Pd$_{7}$Bi (space group Fm-3m); r2SCAN meta-GGA; E$_{form}$: -0.1 eV per atom
KCeNbO5 (space group C2/c); r2SCAN meta-GGA; distance between the nearest niobium and oxygen atoms: 1.85 Å; distance between the nearest cerium and oxygen atoms: 2.11 Å; distance between the nearest potassium and oxygen atoms: 2.67 Å
Hf5CuSn3 (space group P63/mcm); r2SCAN meta-GGA; ⟨ε$_{2}$^inter⟩ (800–2500 nm): 27
KLi$_{6}$ZrO$_{6}$ (space group R-3m); r2SCAN meta-GGA; real permittivity ε′ at 633 nm: 1.6; dielectric loss factor ε″ at 633 nm wavelength: 0.35
TiPdAg (space group P4/nmm); r2SCAN meta-GGA; incompressibility: 129 GPa
SrAu$_{2}$Ga (space group R-3m); r2SCAN meta-GGA; reflectance at 450 nm: 39 %; reflectance at 550 nm: 67 %; reflectance at 633 nm: 71 %; reflectance at 650 nm: 71 %
Cs$_{2}$Bi$_{2}$ZnS$_{5}$ (space group Pnma); r2SCAN+rVV10; average volume per atom: 29 A^3/atom
Na$_{2}$CaFeO$_{4}$ (space group I-4); r2SCAN+U; energy above the hull (EAH): 91 meV/atom; ρ$_{calc}$: 3.18 g/cm3